4H-SiC in P63mc, B on C's site next to Be on Si's site, 4H polytype, charge -2, spin 1/2, on the hexagonal site of Si and the quasi-cubic site of C, about Cs symmetry, nucleus: C with 4 Si at 1.88 to 1.91 Å, 3.08 Å from the atom with the most spin by r2SCAN on HSE06 geometries (remark: in a test radical the isotropic part was over 25% off the all-electron value) → isotropic ¹³C hyperfine coupling a 17.4 MHz, axial ¹³C hyperfine coupling b (A∥ = a + 2b) 2.96 MHz
cubic diamond (C), Mg_C-Al_C, charge +1, spin 1, about C3v symmetry, nucleus: C with 4 C at 1.53 to 1.55 Å, 2.38 Å from the atom with the most spin, mean of 3 alike by DD-PBE0 on HSE06 geometries → isotropic ¹³C hyperfine coupling a 10.9 MHz, axial ¹³C hyperfine coupling b (A∥ = a + 2b) 2.21 MHz, net spin on the atom (in its Voronoi cell) 0.031 electrons